DFT results

| formula | space group | method | result |
|---|---|---|---|
| As1 Ga1 O3 | R3m, No. 160 | r²SCAN | slope of Eg versus pressure 115 meV/GPa; calculated band gap volume deformation potential -10.9 eV; calculated slope of the minimum direct gap vs. ln(V/V0) -13.2 eV; bulk modulus (K) 95.0 GPa |
| Ag3Sc3ZrTe8 | R-3m | r2SCAN+rVV10 | mean atomic volume 27.9 Å³/atom |
| In1 Rh5 Zn4 | P4/mmm, No. 123 | r²SCAN | bulk modulus 191 GPa |
| K4 O12 Zr5 | P-3m1, No. 164 | r²SCAN | mh* (ab plane) 1.6 m0 |